{"compound": "CsUSeS", "space_group": "R3m", "method": "r2SCAN+rVV10", "DOS at the Fermi level (SOC included) [per eV per atom]": 0.14}
{"compound": "PaPt5", "space_group": "F-43m", "method": "r2SCAN", "nearest-neighbour Pt–Pt distance [Å]": 2.63, "first-neighbor distance r(Pa–Pt) [Å]": 3.10}
{"compound": "PuMn2Si2", "space_group": "I4/mmm", "method": "r2SCAN", "absorption cross section per unit volume of a small sphere in water from 400 to 700 nm [μm²/μm³]": 15, "absorption cross section per unit volume of a small sphere in water from 700 to 1350 nm [μm²/μm³]": 4.5}
{"compound": "Sr2Ag5In4", "space_group": "Fmmm", "method": "r2SCAN", "number of electrons in occupied 4d states per Ag atom": 9.8, "occupied Ag 4d band centre relative to EF [eV]": -5.13, "number of electrons in occupied 5s states per In atom": 1.4, "occupied In 5s band centre relative to EF [eV]": -5.77, "number of electrons in occupied 5p states per In atom": 2.7, "occupied In 5p band centre relative to EF [eV]": -2.56}